Task: estimate the SevenNet-l3i5 (machine-learned potential) result for the (1 0 0) facet of BaRu₂O₆ (#55) (12.0-Å-thick slab).
Answer: E_surf 0.73 J/m²

Q: What does DFT (PBEsol) give for the (1 0 0) facet of LaAg₂Si₂ (#139) (8.5-Å-thick slab)?
A: The E_surf is 1.47 J/m².